| Compound | Symmetry | Functional | Result |
|---|---|---|---|
| MoPt$_{12}$Ga$_{3}$ | #123 | r2SCAN meta-GGA | electrons per atom (filled shells, Mo 4d) 5.0; band centre from the Fermi level (filled shells, Mo 4d) -3.69 eV; electrons per atom (filled shells, Pt 5d) 8.9; band centre from the Fermi level (filled shells, Pt 5d) -3.67 eV; electrons per atom (filled shells, Ga 4s) 1.3; band centre from the Fermi level (filled shells, Ga 4s) -7.05 eV |
| Ba$_{5}$Pd$_{6}$ | #65 | r2SCAN meta-GGA | electrons per atom (filled shells, Ba 5p) 6.0; band centre from the Fermi level (filled shells, Ba 5p) -13.65 eV; electrons per atom (filled shells, Pd 4d) 9.6; band centre from the Fermi level (filled shells, Pd 4d) -2.39 eV |
| CaCu$_{2}$Au$_{4}$ | #139 | r2SCAN meta-GGA | electrons per atom (filled shells, Cu 3d) 9.8; band centre from the Fermi level (filled shells, Cu 3d) -2.41 eV; electrons per atom (filled shells, Au 5d) 9.8; band centre from the Fermi level (filled shells, Au 5d) -4.65 eV |
| Pd9Au2Bi4 | P-3m1 | r2SCAN meta-GGA | electrons per atom (filled shells, Pd 4d) 9.4; band centre from the Fermi level (filled shells, Pd 4d) -2.60 eV; electrons per atom (filled shells, Au 5d) 9.7; band centre from the Fermi level (filled shells, Au 5d) -4.39 eV; electrons per atom (filled shells, Bi 6s) 1.8; band centre from the Fermi level (filled shells, Bi 6s) -11.07 eV |